| Compound | Symmetry | System | Method | Remark | Result |
|---|---|---|---|---|---|
| Ga5Al3N6As2 | P3m1 | neutral As-on-Ga antisite (site 5 of 5), 48-atom cell, from the pure elements | SevenNet-l3i5 (machine-learned potential) | doubtful: it relaxed to a cell whose proportions differ from the given one's by over 8% | formation energy 1.84 eV |
| InAlAsSb(1 1 0) surface | Pmn21 | film thickness 15.0 Å | N12-SX | - | electron affinity 3.50 eV |
| MgCdSTe | I212121 | neutral O in an interstitial position (O(i)), 32-atom supercell, elemental reference states | hybrid DFT (HSE06) | - | formation energy -0.93 eV |
| C | R-3m | - | hybrid DFT (HSE06) | - | calculated gap between filled and empty levels 0.000 eV |
| rubidium lithium rhodium bromide Rb2LiRhBr6 | P-3m1 | - | PET-MAD-S 1.6 (machine-learned potential) | - | volume 30.0 Å³/atom |
| CdHgOSe(1 0 0) surface | Pca21 | film thickness 10.0 Å | HSE12s+SOC | - | calculated band gap 1.11 eV |
| IrCo2Ga intermetallic | F-43m | - | HISS | - | density of states within about 0.4 eV of the Fermi level 0.320 states/eV per atom; spin polarisation near the Fermi level -33.03 %; largest spin moment on one atom 2.162 μB |
| SnGe7C2 | I-4m2 | neutral Ge vacancy (site 2 of 4), 50-atom cell | DFT (r2SCAN) | - | mean outward shift of the defect site's first shell of neighbours -0.359 Å; largest shift of a host atom 0.496 Å |
| Sc4AuZnGa2 intermetallic | R-3m | neutral Sc-on-Au antisite defect (Sc(Au)), 32-atom host supercell | v2-sregTM | - | density of states within about 0.4 eV of the Fermi level 0.854 states/eV per atom |
| Ca2SnGeSe4 | P2/m | Ge-site Al (Al(Ge)), on 1 of 4 sublattice sites | hybrid DFT (HSE06) | - | substitution energy 0.06 eV |
| Hf5Mn4Ru | P4/mmm | (110) surface, 4.4 Å film | DFT (r2SCAN) | - | surface energy 1.73 J/m2 |
| InGa4AsSb4(1 0 0) surface | Imm2 | film thickness 4.3 Å | DFT-PBEsol | - | ionization potential 4.91 eV |